Calculated properties

SiO₂ zeolite TON with 10 bridging CF₂ groups
functional: PBE-D4
bulk modulus B: 45.6 GPa
zero-frequency dielectric constant: 3.95
BE of H₂O: 27.9 kJ mol⁻¹

Mg-ZIF (2-CH₃, 4-H, 5-H)
functional: the DFT code (rVV10)
bulk modulus B: 5.09 GPa
zero-frequency dielectric constant: 1.99
density (calc.): 0.700 g/cc